DFT results

Calculations on titanium oxide (TiO2) in P3221 (under biaxial strain of +2.4% in the (0001) plane) with DFT (PBE) yield a theoretical energy gap of 3.28 eV. Experimentally, unstrained TiO2 (phase not stated) has a band gap of 3.03 eV (0 K).
Calculations on As2 In6 P3 Sb1 in P-4m2 with DFT (PBEsol) yield a unit-cell parameter a of 4.284 Å, a unit cell dimension c of 18.16 Å, a density of 5.249 g/cm³, a mean nearest-neighbour (NN) spacing of 2.599 Å, a min. In–1NN distance of 2.573 Å and a maximum distance from In to its first-shell neighbors of 2.765 Å.
With r2SCAN meta-GGA, we obtain for MgSnO2 in P21/m a theoretical energy gap of 2.01 eV.
With DFT-LDA, we obtain for TaTi2VSi4 in Pmm2 (at 8 GPa) a N(E) within ~0.2 eV of E_F of 0.575 states/eV per atom.
Calculations on magnesium hafnium oxide (MgHfO3) in I4/mcm with DFT (PBE) yield a density of 6.719 g/cm³, a mean nearest-neighbour (NN) spacing of 2.107 Å, a unit-cell parameter a of 5.574 Å, a unit cell dimension c of 7.978 Å and an average distance from the Hf site to its 6 nearest neighbors of 2.059 Å.
Calculations on Br1 Cl2 Cs3 in Immm (uniaxial strain ε = -2.4% along [100]) with vdW-DF-cx yield a total energy per atom referenced to zero strain of 0.831 meV atom⁻¹ and a σ (uniaxial, tension positive) of -0.249 GPa.
Calculations on Hg2 S1 Se1 in P3m1 (under biaxial strain of +3% in the (0001) plane) with DFT (PBEsol) yield a perpendicular strain ε_⊥ along the (0001) normal of -2.587 %.
Calculations on S1 Se2 Sn3 in Immm (in the Ge3SSe2 lattice) with HSE06 hybrid DFT yield a theoretical energy gap of 0.00 eV.